Computed values

We ran PBEsol on In1 Sb1 Sn1 (space group F4̄3m) (remark: without LO-TO splitting) and found that its highest optical phonon frequency at Γ is 105 1/cm.
When Sc3GeSe2 (space group Immm) is calculated with r2SCAN (remark: without LO-TO splitting), the highest optical phonon frequency at Γ is 256 1/cm.